When a sheet of Ge6TeS5 is calculated with SevenNet-0 (machine-learned potential), the mixing energy relative to isostructural GeTe and GeS sheets is 14.59 meV per atom.